Calculated properties

Within GGA-PBEsol, Ac6CoPd2 (space group P-62m) is found to have a magnetic moment of 0.0 μB per atom. Within r2SCAN+D4, AgBiS2 (space group P-3m1, #164) is found to have a magnetic moment of 0.0 μB per atom.